Computed values

Task: estimate the LDA result for a (110) slab of cobalt monosilicide (with a thickness of about 10 Å).
Answer: electronic DOS in a window of about ±0.2 eV centered on the Fermi energy 0.790 states/eV per atom, degree of spin polarisation around E_F -3.17 % and maximum site-projected spin moment 0.351 μB

Q: What does GFN1-xTB (tight binding) give for N substituting for C in Si3C (space group P3m1) (1 in 9)?
A: The electronic DOS in a window of about ±0.4 eV centered on the Fermi energy is 0.217 states/eV per atom.

Task: estimate the HSE06 result for a SnGe2Se3(11-20) slab (space group P3m1, #156) (film 4.0 angstroms in thickness).
Answer: ionization energy 5.17 eV

Q: What does PBE give for a rhombohedral bismuth(10-11) slab (film 15.1 angstroms in thickness) (remark: doubtful)?
A: The electronic DOS in a window of about ±0.2 eV centered on the Fermi energy is 0.219 states/eV per atom.